{"compound": "hexagonal YRh3Zn2", "space_group": "No. 191", "method": "r2SCAN meta-GGA", "magnetic moment per atom [μ_B/atom]": 0.00}
{"compound": "CsMg2BiTe", "space_group": "I4mm", "method": "r²SCAN+rVV10", "magnetic moment per atom [μ_B/atom]": 0.00}
{"compound": "RbAuC4", "space_group": "P6/mmm", "method": "r²SCAN+rVV10, from the optical spectrum", "intraband plasma frequency [eV]": 3.62}
{"compound": "LiPdH3", "space_group": "Pm-3m", "method": "GGA-PBE", "heat of formation [eV atom⁻¹]": -0.28}
{"compound": "tetragonal ZrNiAl5", "space_group": "No. 123", "method": "r2SCAN meta-GGA", "electron-phonon resistivity at 300 K [uOhm cm]": 17.9}
{"compound": "hexagonal BaPb2I6", "space_group": "No. 189", "method": "r²SCAN+rVV10", "wavenumber of the softest optical phonon [cm-1]": -51, "maximum phonon frequency ω_max [cm-1]": 128}
{"compound": "tetragonal LaBiOS2", "space_group": "No. 129", "method": "r²SCAN+rVV10", "heat of formation [eV atom⁻¹]": -1.98}
{"compound": "monoclinic YAl2SbSe6", "space_group": "No. 6", "method": "r²SCAN+rVV10", "magnetic moment per atom [μ_B/atom]": 0.00}
{"compound": "cubic BaTaO3", "space_group": "No. 221", "method": "GGA-PBEsol", "volume [Å^3/atom]": 13.5}
{"compound": "tetragonal silicon ditelluride", "space_group": "No. 122", "method": "r²SCAN+rVV10", "electron band mass [m_0]": 0.50}
{"compound": "hexagonal Ba3SnO3Te", "space_group": "No. 186", "method": "r2SCAN meta-GGA", "calculated Kane energy at the minimum direct band gap [eV]": 0.00}
{"compound": "tetragonal AcSbTe3Se", "space_group": "No. 99", "method": "r²SCAN+rVV10", "magnetic moment per atom [μ_B/atom]": 0.00}
{"compound": "orthorhombic GaAl2AsSe3", "space_group": "No. 25", "method": "an independent-particle absorption spectrum (r²SCAN+rVV10, shifted to HSE06's gap)", "Δn at 589 nm": 0.009, "real part of the complex refractive index at 589 nm": 2.75, "calculated absorption onset offset E_onset − Eg [eV]": 0.43}
{"compound": "triclinic Tl2(IO3)I", "space_group": "No. 2", "method": "r²SCAN+rVV10", "pressure coefficient of the mean refractive index [10⁻³ per GPa]": 62.49, "maximum stress-optic coefficient [per TPa]": 53.91, "maximum acousto-optic figure of merit M2 for longitudinal waves [10⁻¹⁵ s³/kg]": 148.8, "max. Brillouin FOM (n⁷p²/ρv) [10⁻⁹ m² s/kg]": 1468.2}
{"compound": "HgZnTe2", "space_group": "R3m", "method": "HSE06 hybrid DFT", "calculated bandgap energy [eV]": 0.85}
{"compound": "MoTeSe", "space_group": "P63mc", "method": "rev-vdW-DF2", "volume [Å^3/atom]": 22.8}